Simulation summary

Ar impurity at the Sigma 3 (112) symmetric tilt boundary about [11̄0] in bcc Mo, one solute atom per 0.73 nm²; r2SCAN meta-GGA (remark: not checked against measurements); free-surface segregation energy from a substitutional site in bulk Mo (negative if bound) (solute left where the cleavage finds it) -7.78 eV